According to r2SCAN meta-GGA, an O atom (bonded to 1 In, 1 Ga and 2 Zn; 3.62 Å from the defect) at an O vacancy holding one H (charge -1; as H on metal; the missing O was bonded to 1 In, 1 Ga and 2 Zn; nearest metals Ga at 1.7 Å, Zn at 2.0 Å, Zn at 2.4 Å, In at 3.1 Å and Ga at 3.2 Å) in a-InGaZnO₄ (remark: not checked against measurements; a learned potential made the glass; it may ionize in a larger cell; metals trap two of the electrons, and in HSE06 such forms are almost never as stable as charge +1; without the cell's charged background, about 0.2 eV higher per unit of positive charge; with the core hole its sign may differ) has an initial-state O 1s binding-energy shift (relative to its element's mean in the defect-free film) of -0.04 eV and an initial-state O 1s binding-energy shift (relative to the same atom without the defect) of -0.05 eV.